Simulation summary

wurtzite GaN, substitutional S on the N site adjacent to substitutional B on the Ga site, charge +1, Cs symmetry, local vibrational mode: the 6th highest of 8, in a phonon gap / r²SCAN / share of the mode's kinetic energy (on an N 1.60 Å from the defect's B) 0.30 / share of the mode's kinetic energy (on the defect's B) 0.21 / share of the mode's kinetic energy (on an N 1.59 Å from the defect's B, the higher in share of 2 such) 0.13 / share of the mode's kinetic energy (on an N 1.59 Å from the defect's B, the lower in share of 2 such) 0.12 / share of the mode's kinetic energy (on an S 2.09 Å from the defect's B) 0.09 / angle of the motion from the c axis (for the defect's B) 53 degrees